Simulation summary

MACE-MPA-0 (machine-learned potential) run on monoclinic Cu3In2AlO6 in C2/m, monoclinic finished: bulk modulus B_0 = 131 GPa
SevenNet-l3i5+D3(BJ) (machine-learned potential) run on monoclinic SnPtS4 in P2/m, monoclinic finished: bulk modulus B_0 = 43 GPa
MACE-MPA-0 (machine-learned potential) run on Co2NiCu2 in Immm finished: bulk modulus B_0 = 160 GPa
PET-OMAD-S+D3(BJ) (machine-learned potential) run on Cd4Se3S in P-43m finished: bulk modulus B_0 = 58 GPa
PET-OMat-S (machine-learned potential) run on rhombohedral In4AlSb5 in R3m, rhombohedral finished: bulk modulus B_0 = 41 GPa
MACE-MPA-0 (machine-learned potential) run on monoclinic AlGa3N2P2 in Pm, monoclinic finished: bulk modulus B_0 = 85 GPa
DFT (PBE) run on monoclinic Ga2AlNP2 in Cm, monoclinic finished: bulk modulus B_0 = 96 GPa
DFT (PBE) run on NaCl-type BaO finished: bulk modulus B_0 = 69 GPa [experiment: bulk modulus 70.7 GPa (298 K, adiabatic)]